Simulation summary

Q: What does r²SCAN molecular dynamics give for one impact of a neutral 6.8 eV Xe atom on Pt(111) without adsorbates (incident at 30° from the normal, on a line that passes 1.27 Å from Pt at the top and 1.59 Å from Pt at the top, slab at 0 K, depths below the host's highest atom, negative above it) (remark: one trajectory, not a mean)?
A: The projectile's kinetic energy 1.3 fs into the simulation is 6.86 eV, the projectile's kinetic energy 24 fs into the simulation is 6.91 eV, the projectile's kinetic energy 44.4 fs into the simulation is 6.88 eV, the projectile's kinetic energy 65 fs into the simulation is 6.51 eV, the projectile's kinetic energy 86.9 fs into the simulation is 4.78 eV and the projectile's kinetic energy 103.1 fs into the simulation is 2.36 eV.

Q: What does r²SCAN molecular dynamics give for one impact of a neutral 25 eV F atom on HfO2(-111) (monoclinic, fluorinated, 18.3 F/nm²) (incident along the normal, on a line that passes 1.14 Å from F 1.0 Å above the top and 1.30 Å from Hf 0.5 Å below the top, slab at 0 K, depths below the host's highest atom, negative above it) (remark: one trajectory, not a mean)?
A: The projectile's kinetic energy 0.6 fs into the simulation is 25.03 eV, the projectile's kinetic energy 4.5 fs into the simulation is 25.06 eV, the projectile's kinetic energy 8.5 fs into the simulation is 24.61 eV, the projectile's kinetic energy 12.6 fs into the simulation is 21.17 eV, the projectile's kinetic energy 17 fs into the simulation is 19.35 eV and the projectile's kinetic energy 21.6 fs into the simulation is 16.81 eV.

Task: estimate the r²SCAN molecular dynamics result for one impact of a neutral 25 eV Ne atom on bare Cu(111) (incident along the normal, aimed at a point 0.1 Å from the highest Cu atom, on a line that passes 0.10 Å from Cu at the top and 1.36 Å from Cu 2.1 Å below the top, slab at 0 K, depths below the host's highest atom, negative above it) (remark: the pseudopotentials make the closest collision's repulsion too low; one trajectory, not a mean).
Answer: projectile's kinetic energy 0.8 fs into the simulation 25.02 eV, projectile's kinetic energy 5 fs into the simulation 24.94 eV, projectile's kinetic energy 9.3 fs into the simulation 24.57 eV, projectile's kinetic energy 13.6 fs into the simulation 20.83 eV, projectile's kinetic energy 18.5 fs into the simulation 0.70 eV and projectile's kinetic energy 23 fs into the simulation 5.59 eV

Task: estimate the r²SCAN molecular dynamics result for one impact of a neutral 5 eV Cl atom on monolayer of MoS2 (incident along the normal, aimed at a point 0.1 Å from the highest Mo atom, on a line that passes 1.77 Å from S at the top and 1.80 Å from S at the top, slab at 0 K, depths below the host's highest atom, negative above it) (remark: one trajectory, not a mean).
Answer: projectile's kinetic energy 1.3 fs into the simulation 5.29 eV, projectile's kinetic energy 13 fs into the simulation 5.35 eV, projectile's kinetic energy 24.8 fs into the simulation 4.81 eV, projectile's kinetic energy 40.9 fs into the simulation 1.85 eV, projectile's kinetic energy 47.2 fs into the simulation 0.74 eV and projectile's kinetic energy 75.6 fs into the simulation 1.12 eV